According to r2SCAN meta-GGA, a-Si46Te54 (remark: a learned potential made the glass) has a static dielectric constant ε0 of 11.616.
At the r2SCAN meta-GGA level, amorphous 65.8SiO2-20.1Y2O3-14.1B2O3 (mol%) (remark: a learned potential made the glass) shows a static dielectric constant ε0 of 7.313.
According to r2SCAN meta-GGA, amorphous Ga50Sn50 oxide (remark: a learned potential made the glass) has a static dielectric constant ε0 of 12.891.
At the r2SCAN meta-GGA level, amorphous 63.7HfO2-26.4SiO2-9.9La2O3 (mol%) (remark: a learned potential made the glass) shows a static dielectric constant ε0 of 16.042.
At the r2SCAN meta-GGA level, amorphous Zn78In14Sn8 oxide (remark: a learned potential made the glass) shows a static dielectric constant ε0 of 13.854.
At the r2SCAN meta-GGA level, a-Al0.62Si0.21B0.17O0.689N0.611 (remark: a learned potential made the glass) shows a static dielectric constant ε0 of 8.626.
At the r2SCAN meta-GGA level, amorphous 74.6SiO2-21.8GeO2-3.6B2O3 (mol%) (remark: a learned potential made the glass) shows a static dielectric constant ε0 of 4.036.
According to r2SCAN meta-GGA, amorphous 39ZnO-29.7SnO2-28.7ZrO2-2.6Ga2O3 (mol%) (remark: a learned potential made the glass) has a static dielectric constant ε0 of 16.415.
At the r2SCAN meta-GGA level, a-Si66H34 (2.218 g/cc) (remark: a learned potential made the glass) shows a static dielectric constant ε0 of 13.383.
At the r2SCAN meta-GGA level, a-Si0.93Sr0.07O0.305N1.083 (remark: a learned potential made the glass) shows a static dielectric constant ε0 of 8.125.
According to r2SCAN meta-GGA, a-Ge33As8Te59 (remark: a learned potential made the glass) has a static dielectric constant ε0 of 21.378.
According to r2SCAN meta-GGA, amorphous 53ZrO2-47HfO2 (mol%) (remark: a learned potential made the glass) has a static dielectric constant ε0 of 20.987.
At the r2SCAN meta-GGA level, a-As27Se43S30 (remark: a learned potential made the glass) shows a static dielectric constant ε0 of 8.240.
At the r2SCAN meta-GGA level, amorphous 81.8In2O3-18.2SnO2 (mol%) (remark: a learned potential made the glass) shows a static dielectric constant ε0 of 15.854.
According to r2SCAN meta-GGA, amorphous Al52Si28Hf20 oxide (remark: a learned potential made the glass) has a static dielectric constant ε0 of 7.879.
According to r2SCAN meta-GGA, amorphous 77ZrO2-23SiO2 (mol%) (remark: a learned potential made the glass) has a static dielectric constant ε0 of 17.885.